DFT results

At the HSE06 level, interstitial O in GeAsSe (space group Pnna) shows a r_min(O–As), charge state q = 0 of 1.80 angstrom and a r_min(O–Ge), charge state q = -2 of 1.82 angstrom. According to HSE06, O on Se's site in As2Se3 (space group C2/m) (on the 4i site with 3 As neighbours at a mean 2.64 Å) has a r_min(O–As), charge state q = 0 of 1.69 angstrom, a displacement of O from the lattice site in charge state 0 of 0.68 angstrom, a r_min(O–As), charge state q = -2 of 1.66 angstrom and a displacement of O from the lattice site in charge state -2 of 0.65 angstrom. According to DD-RSH-CAM, the point defect O_i in cubic GaAs has a r_min(O–As), charge state q = 0 of 1.74 angstrom and a r_min(O–Ga), charge state q = -2 of 2.04 angstrom.